Simulation summary

MnS (P63/mmc)
functional: HSE06 hybrid DFT
calculated VBM–CBM gap: 2.29 eV

Y10AuP5S4 (P4/mmm)
functional: r2SCAN meta-GGA
spectral width of the hyperbolic region: 0.00 eV
chroma in the L*a*b* color space: 9
color coordinate L*: 54
a* (+ red, − green): -2
yellowness (b*): -8
lowest plasma energy ħω_p over all polarisations: 2.25 eV

LaTaO4 (P21/c)
functional: HSE06 hybrid DFT
calculated VBM–CBM gap: 5.56 eV

nickel(II) orthosilicate (Fd-3m), temperature: 300
functional: Boltzmann equation in PET-OMat, on a structure that the potential relaxed and DFT didn't
MLIP-BTE ⟨κ_lat⟩ at 300 K: 25.10 W/mK
largest principal value of the lattice thermal conductivity tensor at 300 K (machine learning interatomic potential, phonon BTE): 25.10 W/mK
Boltzmann-transport lattice thermal conductivity κ_l along the poorest-conducting direction at 300 K from a machine-learned force field: 25.10 W/mK
max-to-min anisotropy ratio of the phonon thermal conductivity at 300 K from BTE calculations with a machine-learned force field: 1.00
Tr(κ_L)/3 of the isotope-pure crystal at 300 K from the phonon Boltzmann equation with an ML interatomic potential: 25.72 W/mK
MLIP-predicted mean relative line width of the phonon modes at 300 K from the Peierls-Boltzmann equation: 1.06 %

Ta3Nb (Pm-3n)
functional: r2SCAN meta-GGA
average volume per atom: 18.5 Å3/atom

YTcB2 (Pnma), (101) surface
functional: r2SCAN meta-GGA
workfunction: 2.69 eV

BaCu2Ga2 (I4/mmm), (103) surface
functional: r2SCAN meta-GGA
workfunction: 3.08 eV

CaAl3C3 (P63/mmc)
functional: r2SCAN meta-GGA
remark: the magnetic order is undecided
maximum local moment m_max: 0.14 μ_B
magnetization: 0.07 T
absolute spin polarisation at the Fermi level: 50 %
ferromagnetic stabilization energy relative to the lowest competing magnetic order: 3 meV per magnetic atom